Crystal; Symmetry; System; Theory; Remark; Result
SrCu; R3̄m, rhombohedral; (0001) biaxial strain, ε∥ = +1.5%, ε⊥ = 0; SCAN+rVV10; -; "density of states N(E) averaged over approximately EF ± 0.2 eV 0.552 states/eV per atom; average vF 5.363 10⁵ m/s"
FePtAuCu; I4̄m2, tetragonal; -; MS2; -; "density of states N(E) averaged over approximately EF ± 0.2 eV 0.512 states/eV per atom; average vF 3.887 10⁵ m/s; spin polarization ratio near the Fermi energy -55.53 %; max. atomic spin moment ms 3.147 Bohr magnetons"
ZnGaSnBi₃; Imm2, orthorhombic; constrained to the ZnGaSnSb₃ lattice; DFT (PBEsol); -; density of states N(E) averaged over approximately EF ± 0.2 eV 0.107 states/eV per atom
RhAl₃; P6₃/mmc, hexagonal; -; DFT-LDA; -; density of states N(E) averaged over approximately EF ± 0.2 eV 0.209 states/eV per atom
Ti4IrNi3; R-3m; +1.6% biaxial strain in the (0001) plane, other dimensions held; HSE03; -; "density of states N(E) averaged over approximately EF ± 0.2 eV 0.939 states/eV per atom; strain energy Es 8.907 meV per atom; mean in-plane stress (negative in compression) 6.203 GPa"
CaTiRhP₂; I4̄m2, tetragonal; -; DFT (PBEsol); -; density of states N(E) averaged over approximately EF ± 0.2 eV 0.857 states/eV per atom
HfPdNiGa; F4̄3m, cubic; -; DFT-LDA; -; "density of states N(E) averaged over approximately EF ± 0.2 eV 0.625 states/eV per atom; average vF 3.960 10⁵ m/s"
ordered Zr₃Al₀.₅Ga₀.₅N; Amm2, orthorhombic; -; DFT (PBEsol); -; density of states N(E) averaged over approximately EF ± 0.2 eV 0.613 states/eV per atom
cubic LaCuO₃; -; -; vdW-DF3-opt2; -; density of states N(E) averaged over approximately EF ± 0.2 eV 0.225 states/eV per atom
CoPd₂PtTe₆; R3̄, rhombohedral; at p = 1 GPa; HSE06 hybrid DFT; -; density of states N(E) averaged over approximately EF ± 0.2 eV 0.337 states/eV per atom
A15 V₃Pb; Pm3̄n, cubic; -; r2SCAN meta-GGA; -; density of states N(E) averaged over approximately EF ± 0.2 eV 1.276 states/eV per atom
CoPt₇; Fm3̄m, cubic; (001) plane strained biaxially by +1%; HISS; doubtful; "density of states N(E) averaged over approximately EF ± 0.2 eV 0.431 states/eV per atom; strain energy Es 2.996 meV per atom; mean in-plane stress (negative in compression) 3.103 GPa"
TiMn2B4; Immm; -; r2SCAN meta-GGA; -; "density of states N(E) averaged over approximately EF ± 0.2 eV 0.268 states/eV per atom; spin polarization ratio near the Fermi energy -2.27 %; max. atomic spin moment ms 2.517 Bohr magnetons"
LaOs₂Zn₂C; P4/mmm, tetragonal; -; mBEEF; -; density of states N(E) averaged over approximately EF ± 0.2 eV 0.538 states/eV per atom
YB6; Pm-3m; -; DFT-LDA; -; density of states N(E) averaged over approximately EF ± 0.2 eV 0.122 states/eV per atom
RuNb₃C₂N₂; P3m1, trigonal; -; r2SCAN meta-GGA; -; density of states N(E) averaged over approximately EF ± 0.2 eV 0.427 states/eV per atom
Cd4AgAl3; P4/mmm; -; r2SCAN meta-GGA; -; density of states N(E) averaged over approximately EF ± 0.2 eV 0.334 states/eV per atom
Mg₂Pt₄B; Cmmm, orthorhombic; at p = 9 GPa; HSE06 hybrid DFT; -; density of states N(E) averaged over approximately EF ± 0.2 eV 0.219 states/eV per atom
Ca₂TaO₃; Immm, orthorhombic; -; AM05; -; density of states N(E) averaged over approximately EF ± 0.2 eV 0.392 states/eV per atom
TiMnCoSn; F4̄3m, cubic; -; DFT-LDA; -; "density of states N(E) averaged over approximately EF ± 0.2 eV 0.298 states/eV per atom; average vF 1.565 10⁵ m/s"
Ba2Pd4Zn3Ga; P-4m2; -; SCAN; -; density of states N(E) averaged over approximately EF ± 0.2 eV 0.446 states/eV per atom
ordered Sb₀.₅P₀.₅As₂Al₂; Imm2, orthorhombic; at p = 4 GPa; r2SCAN meta-GGA; -; density of states N(E) averaged over approximately EF ± 0.2 eV 0.253 states/eV per atom
Ag2CuBi3; P3m1; -; r2SCAN meta-GGA; -; density of states N(E) averaged over approximately EF ± 0.2 eV 0.333 states/eV per atom
VPd3; Pm-3m; +1% biaxial strain in the (001) plane; r2SCAN meta-GGA; doubtful: the run may have ended in a false, metastable or unconverged electronic or spin state; "density of states N(E) averaged over approximately EF ± 0.2 eV 1.060 states/eV per atom; average vF 2.382 10⁵ m/s; spin polarization ratio near the Fermi energy 76.26 %; strain energy Es -0.440 meV per atom; mean in-plane stress (negative in compression) 1.639 GPa"
Ag₂NiCu₂Al₅; Cm, monoclinic; -; vdW-DF2; -; density of states N(E) averaged over approximately EF ± 0.2 eV 0.235 states/eV per atom
Co₄Ni₄N; I4/mmm, tetragonal; uniaxial [001] strain of +3.6%; MS1; -; "density of states N(E) averaged over approximately EF ± 0.2 eV 0.609 states/eV per atom; spin polarization ratio near the Fermi energy -51.89 %; max. atomic spin moment ms 1.706 Bohr magnetons"
MgZn₂SeTe₂; Immm, orthorhombic; -; r2SCAN meta-GGA; -; density of states N(E) averaged over approximately EF ± 0.2 eV 0.233 states/eV per atom
RhPt₄Ag₃; P3m1, trigonal; -; MS-B86bl; -; "density of states N(E) averaged over approximately EF ± 0.2 eV 1.089 states/eV per atom; spin polarization ratio near the Fermi energy -0.29 %; max. atomic spin moment ms 0.526 Bohr magnetons"
zinc-blende Sn₀.₅Ge₀.₅; -; -; MS2; -; density of states N(E) averaged over approximately EF ± 0.2 eV 0.019 states/eV per atom
RuCrAs₂; Pmc2₁, orthorhombic; -; v2-sregTM; -; "density of states N(E) averaged over approximately EF ± 0.2 eV 0.558 states/eV per atom; spin polarization ratio near the Fermi energy -24.61 %; max. atomic spin moment ms 2.341 Bohr magnetons"
Ti₂VPtN; P4/mmm, tetragonal; (110) plane strained biaxially by -0.5%; DFT (PBEsol); -; "density of states N(E) averaged over approximately EF ± 0.2 eV 0.698 states/eV per atom; strain energy Es 0.967 meV per atom; mean in-plane stress (negative in compression) -2.224 GPa"
Re₃Ir; Pm3̄m, cubic; (001) plane strained biaxially by -1%; DFT (PBEsol); -; "density of states N(E) averaged over approximately EF ± 0.2 eV 0.736 states/eV per atom; average vF 5.548 10⁵ m/s; strain energy Es 5.735 meV per atom; mean in-plane stress (negative in compression) -6.435 GPa"